First-principles data

Mo3Pt2NiSi3 in No. 156 | GGA-PBEsol (remark: without LO-TO splitting) | highest optical phonon frequency at Γ: 358 cm-1
IrTl2AsO8 in No. 65 | HSE06 hybrid DFT | largest local magnetic moment (spin contribution): 1.175 Bohr magnetons